Simulation summary

PBEsol0 run on Ti2MoWS2Te6 (Cm) (remark: doubtful: it includes the strain energy of another functional's geometry) finished: mixing energy relative to TiMoSTe3 and TiWSTe3 in the P3m1 structure = -0.755 meV atom⁻¹